Relaxed structures from a DFT study of Be on Al's site next to Mg on Al's site in AlN (P63mc)

They can include metastable forms and reference structures, such as a clean host or a free molecule. Learned potentials proposed many of the starting structures, and made any amorphous part.

A periodic cell (Al148BeMgN150, net moment 2 μB), relaxed in r2SCAN:
300
Lattice="15.5355 0 0 -7.7677 13.4541 0 0 0 14.9367" pbc="T T T"
Al 0.006 1.795 0.005
Al 3.108 1.793 0.001
Al 6.211 1.794 0.001
Al 9.322 1.763 -0.001
Al -1.559 4.477 -0.001
Al 1.551 4.479 0.002
Al 4.66 4.489 -0.001
Al 7.771 4.472 0
Al 10.875 4.476 0
Al -3.106 7.174 0
Al 7.784 9.849 0
Al -4.651 9.866 0.003
Al -1.556 9.87 0.002
Al -6.214 12.554 0.001
Al -3.101 12.559 -0.001
Al 6.23 12.578 0.03
N -0.002 1.792 1.903
N 3.106 1.794 1.901
N 6.213 1.794 1.901
N 9.317 1.797 1.899
N 12.43 1.794 1.898
N -1.553 4.483 1.899
N 1.552 4.482 1.902
N 4.659 4.486 1.901
N 7.766 4.482 1.9
N 10.875 4.482 1.901
N -3.107 7.175 1.9
N -0.001 7.174 1.898
N 3.105 7.178 1.902
N 6.217 7.174 1.901
N 9.323 7.174 1.9
N -4.657 9.867 1.904
N -1.557 9.868 1.904
N 1.546 9.864 1.901
N 7.777 9.866 1.907
N -6.213 12.557 1.901
N -3.109 12.559 1.9
N -0.006 12.558 1.9
N 6.223 12.558 1.913
N 4.666 9.876 2.018
N 3.108 12.56 2.139
Al 1.555 0.896 2.492
Al 4.659 0.898 2.49
Al 7.764 0.897 2.49
Al 10.873 0.949 2.501
Al 13.982 0.9 2.499
Al 0 3.589 2.491
Al 3.107 3.589 2.49
Al 6.212 3.589 2.489
Al 9.317 3.593 2.488
Al 12.431 3.592 2.486
Al -1.553 6.278 2.487
Al 1.555 6.28 2.488
Al 4.66 6.284 2.487
Al 7.767 6.279 2.487
Al 10.875 6.278 2.488
Al -3.107 8.968 2.491
Al -0.004 8.965 2.486
Al 3.109 8.975 2.5
Al 6.219 8.968 2.499
Al 9.325 8.967 2.491
Al 1.509 11.633 2.497
Al 4.706 11.636 2.536
Al -4.659 11.66 2.49
Al -1.561 11.66 2.487
Al 7.779 11.653 2.498
N 1.554 0.897 4.391
N 4.659 0.897 4.39
N 7.765 0.899 4.389
N 10.873 0.907 4.402
N 13.984 0.901 4.396
N -0.001 3.588 4.391
N 3.106 3.588 4.39
N 6.213 3.588 4.389
N 9.32 3.588 4.388
N 12.429 3.588 4.388
N -1.555 6.278 4.388
N 1.551 6.277 4.39
N 4.661 6.279 4.391
N 7.77 6.276 4.389
N 10.876 6.277 4.389
N -3.107 8.968 4.391
N -0.004 8.968 4.389
N 3.096 8.964 4.406
N 6.227 8.963 4.407
N 9.325 8.968 4.393
N -4.66 11.661 4.39
N -1.556 11.661 4.389
N 1.548 11.659 4.402
N 4.667 11.675 4.432
N 7.77 11.661 4.398
Al 0.004 1.797 4.982
Al 3.107 1.795 4.98
Al 6.21 1.796 4.979
Al 9.311 1.8 4.984
Al 12.434 1.8 4.986
Al -1.553 4.486 4.979
Al 1.553 4.485 4.979
Al 4.66 4.486 4.978
Al 7.766 4.486 4.978
Al 10.874 4.485 4.978
Al -3.107 7.175 4.979
Al -0.001 7.174 4.978
Al 3.105 7.172 4.982
Al 6.217 7.172 4.982
Al 9.322 7.174 4.979
Al -4.659 9.866 4.98
Al -1.555 9.866 4.978
Al 1.55 9.857 4.986
Al 4.662 9.857 4.969
Al 7.772 9.864 4.986
Al -6.211 12.558 4.982
Al -3.109 12.558 4.98
Al -0.009 12.562 4.982
Al 3.104 12.562 4.987
Al 6.225 12.565 4.997
N 0.001 1.795 6.882
N 3.106 1.794 6.88
N 6.212 1.795 6.879
N 9.318 1.796 6.88
N 12.428 1.796 6.882
N -1.555 4.485 6.88
N 1.552 4.484 6.879
N 4.66 4.484 6.878
N 7.767 4.484 6.878
N 10.874 4.484 6.879
N -3.108 7.175 6.879
N -0.002 7.175 6.878
N 3.105 7.174 6.882
N 6.214 7.173 6.883
N 9.322 7.175 6.879
N -4.66 9.867 6.88
N -1.555 9.867 6.878
N 1.55 9.867 6.883
N 4.66 9.866 6.877
N 7.77 9.867 6.885
N -6.212 12.559 6.881
N -3.108 12.558 6.88
N -0.005 12.56 6.878
N 3.103 12.561 6.886
N 6.218 12.561 6.892
Al 1.554 0.898 7.471
Al 4.659 0.898 7.47
Al 7.764 0.899 7.47
Al 10.872 0.902 7.467
Al 13.983 0.902 7.473
Al 0 3.59 7.47
Al 3.107 3.589 7.469
Al 6.213 3.589 7.469
Al 9.32 3.591 7.47
Al 12.427 3.591 7.471
Al -1.554 6.279 7.47
Al 1.551 6.278 7.468
Al 4.66 6.277 7.468
Al 7.768 6.278 7.469
Al 10.874 6.279 7.469
Al -3.108 8.969 7.469
Al -0.004 8.968 7.469
Al 3.108 8.969 7.467
Al 6.213 8.969 7.467
Al 9.323 8.968 7.469
Al -4.66 11.66 7.471
Al -1.557 11.66 7.469
Al 1.547 11.661 7.465
Al 4.66 11.657 7.465
Al 7.773 11.66 7.471
N 1.553 0.897 9.371
N 4.659 0.897 9.37
N 7.765 0.898 9.369
N 10.872 0.904 9.363
N 13.98 0.901 9.371
N -0.002 3.588 9.37
N 3.106 3.588 9.369
N 6.213 3.588 9.368
N 9.32 3.589 9.368
N 12.427 3.589 9.37
N -1.555 6.278 9.37
N 1.55 6.278 9.366
N 4.66 6.277 9.364
N 7.769 6.278 9.367
N 10.875 6.278 9.369
N -3.108 8.969 9.368
N -0.004 8.968 9.366
N 3.107 8.972 9.37
N 6.212 8.971 9.37
N 9.323 8.968 9.367
N -4.661 11.661 9.37
N -1.556 11.661 9.369
N 1.545 11.662 9.359
N 4.658 11.66 9.371
N 7.77 11.662 9.368
Al 3.096 12.561 9.933
Al 6.217 12.559 9.945
Al 0.001 1.796 9.959
Al 3.106 1.795 9.96
Al 6.211 1.796 9.959
Al 9.317 1.797 9.956
Al 12.426 1.796 9.957
Al -1.555 4.486 9.96
Al 1.553 4.486 9.958
Al 4.659 4.486 9.959
Al 7.766 4.486 9.959
Al 10.873 4.486 9.96
Al -3.108 7.176 9.959
Al -0.001 7.176 9.96
Al 3.106 7.173 9.953
Al 6.213 7.173 9.955
Al 9.321 7.175 9.96
Al -4.661 9.866 9.959
Al -1.556 9.866 9.959
Al 1.548 9.869 9.951
Al 4.66 9.864 9.964
Al 7.77 9.866 9.955
Al -6.214 12.557 9.961
Al -3.108 12.557 9.96
Al -0.004 12.558 9.958
N 3.105 7.168 11.844
N 6.214 7.169 11.847
N 1.542 9.876 11.844
N 7.777 9.871 11.846
N 3.089 12.566 11.826
N 6.217 12.561 11.847
N -0.001 1.794 11.859
N 3.105 1.794 11.859
N 6.211 1.795 11.858
N 9.317 1.794 11.856
N 12.425 1.79 11.859
N -1.556 4.483 11.861
N 1.551 4.483 11.857
N 4.659 4.484 11.859
N 7.768 4.482 11.858
N 10.874 4.482 11.86
N -3.108 7.175 11.859
N -0.001 7.178 11.861
N 9.321 7.175 11.859
N -4.658 9.867 11.857
N -1.557 9.868 11.857
N 4.658 9.872 11.883
N -6.216 12.557 11.863
N -3.108 12.558 11.86
N -0.003 12.559 11.859
Al 1.553 0.897 12.449
Al 4.659 0.898 12.448
Al 7.763 0.898 12.448
Al 10.868 0.896 12.436
Al 13.982 0.898 12.441
Al -0.001 3.588 12.447
Al 3.106 3.589 12.449
Al 6.212 3.589 12.449
Al 9.32 3.586 12.449
Al -1.554 6.279 12.449
Al 1.553 6.278 12.449
Al 4.659 6.282 12.447
Al 7.766 6.277 12.449
Al 10.874 6.277 12.449
Al -3.107 8.97 12.449
Al 9.324 8.97 12.45
Al -4.66 11.659 12.449
Al 1.55 11.661 12.443
Al 4.645 11.684 12.383
Al 7.766 11.655 12.447
Al 12.426 3.585 12.45
Al -0.003 8.974 12.451
Al 3.084 8.96 12.45
Al 6.234 8.961 12.456
Al -1.554 11.66 12.45
N 10.864 0.834 14.346
N 1.552 0.894 14.35
N 4.659 0.897 14.348
N 7.761 0.898 14.347
N 13.982 0.898 14.344
N -0.005 3.581 14.347
N 3.106 3.585 14.349
N 6.212 3.585 14.348
N 9.328 3.565 14.349
N -1.555 6.274 14.349
N 1.542 6.261 14.347
N 4.66 6.281 14.348
N 7.781 6.257 14.348
N 10.879 6.27 14.349
N 2.996 8.919 14.303
N 6.318 8.924 14.311
N -3.104 8.969 14.348
N -0.015 8.982 14.35
N 9.348 8.968 14.349
N -4.658 11.661 14.349
N 4.564 11.919 14.3
N 12.423 3.566 14.351
N -1.542 11.665 14.351
N 1.607 11.699 14.357
N 7.754 11.659 14.352
Be 3.029 12.593 14.557
Al 12.408 1.759 14.933
Al 0.001 7.182 14.932
Al 3.094 7.177 14.933
Al 6.227 7.177 14.931
Al 9.324 7.172 14.934
Al 1.557 9.884 14.929
Mg 4.647 9.854 14.929
Al 0.027 12.562 14.933

A periodic cell (Al148BeMgN150, charge -1, net moment 1 μB), relaxed in r2SCAN:
300
Lattice="15.5355 0 0 -7.7677 13.4541 0 0 0 14.9367" pbc="T T T"
Al -0.002 1.794 0.001
Al 3.105 1.793 0.001
Al 6.212 1.793 0.003
Al 9.32 1.794 0.001
Al 12.427 1.796 -0.001
Al 1.551 4.485 0.001
Al 4.658 4.484 0.003
Al -0.004 7.175 -0.001
Al 3.104 7.176 0.003
Al -1.557 9.865 -0.001
Al 1.552 9.866 0.002
Al 4.659 9.866 0.001
Al -3.11 12.555 -0.001
Al -0.002 12.557 0.002
Al 3.106 12.558 0.001
Al 6.214 12.557 -0.001
N -0.001 1.794 1.901
N 3.106 1.794 1.901
N 6.213 1.793 1.901
N 9.32 1.793 1.9
N 12.428 1.795 1.9
N -1.555 4.485 1.898
N 1.552 4.485 1.901
N 4.658 4.484 1.9
N 7.767 4.487 1.897
N 10.875 4.485 1.887
N -3.108 7.176 1.886
N -0.001 7.176 1.899
N 3.105 7.176 1.901
N 6.215 7.175 1.897
N 9.318 7.175 1.887
N -4.661 9.867 1.886
N -1.555 9.867 1.899
N 1.553 9.867 1.902
N 4.659 9.867 1.9
N 7.767 9.868 1.887
N -6.215 12.557 1.898
N -3.108 12.557 1.899
N -0.001 12.558 1.902
N 3.106 12.558 1.901
N 6.214 12.558 1.9
Al 1.553 0.896 2.491
Al 4.66 0.897 2.492
Al 7.767 0.899 2.494
Al 10.874 0.899 2.491
Al 13.981 0.897 2.491
Al -0.002 3.589 2.491
Al 3.107 3.589 2.494
Al 6.215 3.59 2.491
Al 9.322 3.592 2.488
Al 12.425 3.591 2.489
Al -1.558 6.28 2.487
Al 1.552 6.279 2.492
Al 4.662 6.28 2.491
Al 7.769 6.28 2.502
Al 10.874 6.279 2.478
Al -3.112 8.967 2.485
Al -0.002 8.969 2.491
Al 3.108 8.969 2.494
Al 6.217 8.969 2.488
Al 9.32 8.97 2.478
Al -4.662 11.657 2.487
Al -1.556 11.66 2.491
Al 1.553 11.661 2.492
Al 4.661 11.66 2.491
Al 7.768 11.657 2.489
N 1.553 0.897 4.391
N 4.659 0.897 4.39
N 7.768 0.898 4.393
N 10.877 0.897 4.389
N 13.982 0.898 4.391
N -0.001 3.588 4.391
N 3.106 3.588 4.393
N 6.21 3.586 4.386
N 9.328 3.587 4.383
N 12.428 3.589 4.389
N -1.553 6.28 4.386
N 1.552 6.279 4.39
N 4.657 6.278 4.386
N 7.77 6.281 4.406
N 10.885 6.275 4.367
N -3.109 8.969 4.386
N 0 8.97 4.39
N 3.108 8.97 4.393
N 6.216 8.977 4.383
N 9.323 8.981 4.367
N -4.66 11.662 4.386
N -1.554 11.661 4.39
N 1.554 11.661 4.391
N 4.661 11.663 4.389
N 7.768 11.661 4.389
Al 0 1.795 4.981
Al 3.107 1.794 4.982
Al 6.213 1.796 4.986
Al 9.324 1.798 4.984
Al 12.428 1.797 4.982
Al -1.556 4.487 4.981
Al 1.553 4.486 4.982
Al 4.664 4.487 4.985
Al 7.771 4.477 5.001
Al 10.873 4.494 4.986
Al -3.111 7.174 4.987
Al -0.003 7.175 4.982
Al 3.108 7.174 4.986
Al 6.209 7.183 5.001
Al 9.342 7.188 4.983
Al -4.665 9.865 4.987
Al -1.557 9.865 4.98
Al 1.554 9.866 4.982
Al 4.664 9.868 4.984
Al 7.774 9.861 4.986
Al -6.214 12.555 4.981
Al -3.11 12.557 4.982
Al -0.001 12.559 4.982
Al 3.108 12.559 4.981
Al 6.216 12.556 4.982
N 9.444 7.247 6.827
N 0 1.795 6.881
N 3.104 1.794 6.883
N 6.203 1.777 6.885
N 9.334 1.775 6.881
N 12.431 1.796 6.882
N 7.771 4.373 6.868
N -1.551 4.485 6.881
N 1.551 4.484 6.883
N 4.659 4.485 6.886
N 10.877 4.492 6.886
N -3.083 7.177 6.882
N 0 7.176 6.881
N 3.085 7.176 6.885
N 6.118 7.236 6.868
N -4.648 9.888 6.882
N -1.55 9.869 6.878
N 1.552 9.868 6.881
N 4.649 9.889 6.881
N 7.775 9.866 6.886
N -6.214 12.56 6.881
N -3.108 12.558 6.881
N 0 12.556 6.881
N 3.108 12.559 6.88
N 6.217 12.56 6.882
Al 1.552 0.896 7.471
Al 4.656 0.893 7.473
Al 7.769 0.899 7.468
Al 10.88 0.894 7.471
Al 13.983 0.898 7.471
Al -0.002 3.588 7.471
Al 3.109 3.59 7.471
Al 6.221 3.578 7.47
Al 9.324 3.576 7.469
Al 12.423 3.596 7.473
Al -1.553 6.28 7.475
Al 1.547 6.279 7.473
Al 4.655 6.291 7.47
Mg 7.808 6.303 7.45
Al 10.874 6.306 7.501
Al -3.108 8.97 7.468
Al -0.001 8.97 7.469
Al 3.109 8.971 7.468
Al 6.204 8.979 7.469
Al 9.344 8.957 7.501
Al -4.66 11.661 7.475
Al -1.555 11.66 7.469
Al 1.554 11.662 7.469
Al 4.66 11.668 7.471
Al 7.771 11.653 7.473
N 1.552 0.896 9.372
N 4.659 0.896 9.374
N 7.769 0.897 9.371
N 10.878 0.895 9.372
N 13.981 0.898 9.372
N -0.002 3.588 9.372
N 3.108 3.589 9.373
N 6.22 3.593 9.379
N 9.327 3.578 9.373
N 12.421 3.596 9.373
N -1.559 6.282 9.374
N 1.551 6.279 9.374
N 4.668 6.282 9.379
N 10.835 6.312 9.393
N 9.33 8.92 9.393
N -3.101 8.974 9.367
N 0.001 8.971 9.37
N 3.107 8.971 9.371
N 6.208 8.981 9.373
N -4.662 11.655 9.374
N -1.553 11.662 9.37
N 1.554 11.662 9.371
N 4.66 11.666 9.372
N 7.77 11.651 9.373
N 7.848 6.326 9.613
Al 10.857 4.526 9.95
Be 9.381 7.211 9.936
Al 7.793 9.832 9.95
Al -0.001 1.794 9.959
Al 3.106 1.794 9.96
Al 6.215 1.795 9.959
Al 9.326 1.793 9.959
Al 12.426 1.802 9.958
Al -1.561 4.49 9.957
Al 1.552 4.485 9.96
Al 4.666 4.489 9.96
Al 7.79 4.469 9.979
Al -3.142 7.177 9.95
Al -0.008 7.176 9.959
Al 3.108 7.177 9.959
Al 6.211 7.204 9.979
Al -4.677 9.837 9.95
Al -1.557 9.865 9.956
Al 1.553 9.866 9.958
Al 4.661 9.872 9.959
Al -6.215 12.55 9.957
Al -3.111 12.551 9.959
Al -0.001 12.558 9.958
Al 3.108 12.559 9.961
Al 6.219 12.553 9.958
N 9.307 7.168 11.829
N -0.001 1.794 11.86
N 3.105 1.793 11.861
N 6.211 1.79 11.861
N 9.321 1.788 11.861
N 12.428 1.793 11.859
N -1.554 4.484 11.859
N 1.551 4.484 11.861
N 4.657 4.483 11.863
N 7.763 4.468 11.877
N 10.873 4.477 11.856
N -3.107 7.178 11.856
N -0.002 7.177 11.86
N 3.101 7.176 11.861
N 6.196 7.181 11.877
N -4.659 9.867 11.856
N -1.553 9.868 11.858
N 1.551 9.867 11.86
N 4.655 9.87 11.861
N 7.759 9.869 11.856
N -6.216 12.558 11.859
N -3.108 12.556 11.86
N -0.001 12.556 11.86
N 3.105 12.557 11.861
N 6.212 12.559 11.859
Al 1.552 0.895 12.447
Al 4.658 0.894 12.448
Al 7.766 0.896 12.448
Al 10.875 0.897 12.448
Al 13.98 0.897 12.447
Al -0.003 3.588 12.447
Al 3.104 3.587 12.448
Al 9.325 3.584 12.449
Al 12.424 3.59 12.441
Al -1.56 6.28 12.441
Al 1.549 6.279 12.448
Al 7.772 6.282 12.412
Al 10.859 6.281 12.401
Al -3.111 8.968 12.439
Al -0.003 8.97 12.447
Al 3.105 8.97 12.448
Al 6.212 8.976 12.449
Al 9.315 8.956 12.401
Al -4.663 11.655 12.441
Al -1.555 11.659 12.447
Al 1.552 11.66 12.448
Al 4.66 11.662 12.448
Al 7.767 11.657 12.441
Al 6.208 3.583 12.452
Al 4.652 6.277 12.452
N 1.552 0.897 14.348
N 4.658 0.896 14.349
N 7.766 0.896 14.349
N 10.874 0.897 14.349
N 13.981 0.897 14.348
N -0.002 3.588 14.348
N 3.104 3.587 14.349
N 9.319 3.584 14.348
N 12.428 3.587 14.343
N -1.555 6.278 14.343
N 1.551 6.278 14.349
N 7.763 6.277 14.331
N 10.869 6.28 14.324
N -3.106 8.971 14.341
N -0.001 8.97 14.348
N 3.104 8.97 14.349
N 6.209 8.97 14.348
N 9.319 8.965 14.324
N -4.663 11.661 14.343
N -1.554 11.66 14.348
N 1.552 11.66 14.349
N 4.659 11.661 14.349
N 7.766 11.662 14.343
N 6.209 3.585 14.351
N 4.655 6.277 14.351
Al -1.557 4.486 14.934
Al 7.766 4.489 14.931
Al 10.873 4.489 14.923
Al -3.114 7.175 14.921
Al 6.216 7.173 14.931
Al 9.315 7.173 14.918
Al -4.665 9.862 14.921
Al 7.769 9.864 14.923
Al -6.216 12.555 14.934

A periodic cell (Al148BeMgN150, charge -2), relaxed in r2SCAN:
300
Lattice="15.5355 0 0 -7.7677 13.4541 0 0 0 14.9367" pbc="T T T"
Al 0.014 1.792 0.001
Be 6.178 1.81 0.01
Al 12.42 1.795 0.002
Al -1.555 4.483 0.003
Al 1.554 4.487 0.005
Al 7.748 4.454 0.001
Al 10.869 4.48 0.003
Al -3.109 7.18 0.002
Al 0.002 7.171 0.005
Al 3.11 7.169 0.001
Al 6.215 7.165 0
Al 9.315 7.164 0.004
Al 4.659 9.867 0.001
Al 7.77 9.867 -0.001
Al 3.103 12.564 0.003
Al 6.209 12.56 0.004
N -0.002 1.795 1.904
N 3.099 1.803 1.907
N 6.212 1.8 1.869
N 9.325 1.797 1.904
N 12.428 1.795 1.904
N -1.555 4.485 1.905
N 1.548 4.489 1.907
N 4.656 4.49 1.904
N 7.773 4.49 1.907
N 10.877 4.486 1.905
N -3.108 7.174 1.905
N 0 7.172 1.907
N 3.106 7.177 1.904
N 6.214 7.177 1.903
N 9.32 7.173 1.906
N -4.665 9.86 1.907
N -1.551 9.858 1.907
N 1.554 9.866 1.903
N 4.66 9.867 1.904
N 7.766 9.866 1.903
N -6.222 12.557 1.906
N 0.004 12.553 1.906
N 3.11 12.559 1.905
N 6.21 12.559 1.906
N -3.109 12.554 2.04
Al 7.735 0.91 2.443
Al 6.213 3.558 2.448
Al 1.564 0.897 2.482
Al 4.684 0.905 2.458
Al 10.866 0.9 2.485
Al 13.982 0.899 2.489
Al 0.001 3.587 2.49
Al 3.11 3.585 2.484
Al 9.316 3.585 2.484
Al 12.426 3.587 2.49
Al -1.555 6.279 2.491
Al 1.554 6.278 2.492
Al 4.661 6.272 2.484
Al 7.766 6.272 2.487
Al 10.874 6.278 2.49
Al -3.108 8.976 2.486
Al -0.002 8.972 2.489
Al 3.105 8.97 2.488
Al 6.214 8.969 2.488
Al 9.323 8.97 2.488
Al -4.652 11.667 2.494
Al -1.559 11.668 2.492
Al 1.546 11.667 2.483
Al 4.658 11.662 2.491
Al 7.77 11.663 2.488
N 1.55 0.897 4.391
N 4.658 0.916 4.395
N 7.769 0.897 4.376
N 10.877 0.897 4.39
N 13.98 0.898 4.392
N -0.002 3.589 4.393
N 3.102 3.595 4.39
N 6.215 3.595 4.377
N 9.324 3.59 4.389
N 12.428 3.588 4.393
N -1.554 6.278 4.393
N 1.553 6.28 4.394
N 4.66 6.283 4.389
N 7.767 6.282 4.391
N 10.874 6.278 4.393
N -3.108 8.968 4.394
N 0.003 8.965 4.393
N 3.108 8.97 4.392
N 6.212 8.97 4.392
N 9.317 8.966 4.393
N -4.68 11.649 4.408
N -1.537 11.648 4.406
N 1.559 11.659 4.39
N 4.66 11.66 4.393
N 7.761 11.66 4.393
Al -3.107 12.563 4.932
Al 0.002 1.793 4.977
Al 3.111 1.796 4.969
Al 6.214 1.798 4.956
Al 9.314 1.792 4.964
Al 12.426 1.793 4.979
Al -1.554 4.484 4.98
Al 1.555 4.485 4.978
Al 4.664 4.482 4.965
Al 7.763 4.482 4.966
Al 10.872 4.484 4.978
Al -3.108 7.177 4.978
Al 0 7.176 4.98
Al 3.108 7.176 4.978
Al 6.213 7.175 4.977
Al 9.319 7.175 4.978
Al -4.664 9.867 4.981
Al -1.552 9.867 4.98
Al 1.553 9.869 4.977
Al 4.66 9.866 4.979
Al 7.767 9.867 4.978
Al -6.216 12.557 4.979
Al 0.001 12.562 4.968
Al 3.105 12.559 4.976
Al 6.213 12.558 4.979
N -0.003 1.795 6.879
N 3.103 1.798 6.874
N 6.217 1.798 6.866
N 9.324 1.796 6.869
N 12.428 1.795 6.88
N -1.554 4.485 6.882
N 1.552 4.486 6.88
N 4.66 4.487 6.87
N 7.769 4.487 6.871
N 10.875 4.485 6.88
N -3.108 7.173 6.88
N 0 7.175 6.881
N 3.107 7.177 6.881
N 6.213 7.176 6.88
N 9.32 7.175 6.88
N -4.662 9.863 6.883
N -1.553 9.863 6.882
N 1.555 9.866 6.879
N 4.66 9.867 6.881
N 7.766 9.866 6.88
N -6.219 12.559 6.882
N -3.108 12.557 6.856
N 0.004 12.559 6.873
N 3.108 12.558 6.879
N 6.212 12.558 6.881
Al 1.556 0.9 7.466
Al 4.662 0.894 7.45
Al 7.766 0.9 7.456
Al 10.87 0.899 7.467
Al 13.982 0.898 7.471
Al 0.001 3.588 7.47
Al 3.11 3.587 7.465
Al 6.214 3.586 7.458
Al 9.317 3.586 7.465
Al 12.427 3.588 7.471
Al -1.554 6.279 7.47
Al 1.554 6.278 7.47
Al 4.661 6.275 7.469
Al 7.767 6.275 7.468
Al 10.874 6.278 7.47
Al -3.107 8.97 7.468
Al 0 8.971 7.469
Al 3.106 8.97 7.471
Al 6.214 8.969 7.471
Al 9.321 8.969 7.47
Al -4.654 11.666 7.46
Al -1.558 11.667 7.457
Al 1.55 11.663 7.467
Al 4.659 11.662 7.47
Al 7.768 11.661 7.47
N 4.661 0.896 9.35
N 7.77 0.899 9.349
N 1.553 0.9 9.362
N 10.873 0.899 9.368
N 13.981 0.898 9.37
N 0 3.588 9.369
N 3.109 3.59 9.363
N 6.214 3.591 9.352
N 9.319 3.587 9.365
N 12.428 3.588 9.37
N -1.554 6.278 9.37
N 1.554 6.279 9.369
N 4.661 6.277 9.369
N 7.767 6.277 9.368
N 10.874 6.278 9.369
N -3.108 8.967 9.363
N 0.002 8.969 9.366
N 3.107 8.97 9.372
N 6.213 8.969 9.372
N 9.319 8.968 9.368
N -4.657 11.663 9.363
N -1.556 11.664 9.36
N 1.554 11.661 9.365
N 4.66 11.661 9.37
N 7.766 11.66 9.368
Al 0.004 1.793 9.963
Al 3.115 1.792 9.96
Al 6.215 1.794 9.951
Al 9.311 1.792 9.966
Al 12.425 1.793 9.963
Al -1.553 4.484 9.962
Al 1.558 4.482 9.961
Al 4.666 4.478 9.967
Al 7.761 4.479 9.966
Al 10.87 4.483 9.961
Al -3.108 7.178 9.962
Al 0 7.177 9.962
Al 3.109 7.174 9.964
Al 6.214 7.172 9.964
Al 9.319 7.175 9.963
Al -4.659 9.87 9.957
Al -1.555 9.871 9.955
Al 1.551 9.871 9.964
Al 4.66 9.867 9.963
Al 7.769 9.867 9.964
Al -6.211 12.56 9.957
Al -3.105 12.567 9.979
Al -0.003 12.567 9.959
Al 3.103 12.559 9.962
Al 6.215 12.558 9.962
N 3.107 1.798 11.846
N 6.225 1.801 11.822
N -4.661 9.86 11.846
N -1.554 9.858 11.842
N -6.221 12.563 11.845
N 0.006 12.569 11.844
N 0 1.794 11.861
N 9.316 1.794 11.86
N 12.426 1.794 11.861
N -1.554 4.484 11.86
N 1.553 4.486 11.857
N 4.665 4.479 11.862
N 7.764 4.481 11.859
N 10.874 4.484 11.859
N -3.108 7.173 11.86
N 0 7.174 11.858
N 3.109 7.175 11.862
N 6.214 7.175 11.861
N 9.319 7.172 11.859
N 1.553 9.869 11.862
N 4.661 9.867 11.862
N 7.768 9.867 11.862
N -3.104 12.567 11.875
N 3.108 12.559 11.858
N 6.212 12.558 11.859
Al 1.569 0.898 12.455
Al 4.688 0.932 12.508
Al 7.74 0.908 12.495
Al 10.863 0.9 12.457
Al 13.983 0.898 12.453
Al 0.003 3.587 12.452
Al 3.112 3.582 12.459
Al 6.215 3.558 12.5
Al 9.314 3.584 12.456
Al 12.425 3.587 12.452
Al -1.554 6.28 12.452
Al 1.554 6.277 12.453
Al 4.663 6.267 12.458
Al 7.766 6.268 12.457
Al 10.873 6.278 12.452
Al -3.106 8.976 12.451
Al -0.005 8.972 12.455
Al 3.104 8.97 12.454
Al 6.215 8.968 12.454
Al 9.326 8.969 12.456
Al -4.665 11.662 12.467
Al -1.54 11.66 12.465
Al 1.544 11.672 12.459
Al 4.658 11.664 12.453
Al 7.772 11.665 12.455
N 4.725 1.075 14.339
N -3.107 8.965 14.35
N -4.762 11.603 14.316
N -1.439 11.59 14.309
N 1.564 0.903 14.352
N 7.731 0.919 14.368
N 10.869 0.904 14.354
N 13.981 0.902 14.353
N -0.004 3.59 14.352
N 3.089 3.616 14.35
N 6.226 3.569 14.371
N 9.327 3.591 14.35
N 12.428 3.589 14.35
N -1.555 6.275 14.352
N 1.551 6.279 14.351
N 4.661 6.274 14.354
N 7.768 6.27 14.354
N 10.876 6.275 14.352
N 0.012 8.945 14.351
N 9.31 8.947 14.352
N 3.108 8.968 14.352
N 6.212 8.967 14.352
N 1.573 11.666 14.353
N 4.659 11.663 14.352
N 7.744 11.663 14.352
Al 3.163 1.808 14.93
Al 9.271 1.789 14.934
Al 4.684 4.448 14.932
Al -4.67 9.875 14.933
Al -1.539 9.873 14.933
Al 1.548 9.875 14.935
Al -6.211 12.551 14.933
Mg -3.08 12.606 14.922
Al -0.014 12.584 14.928
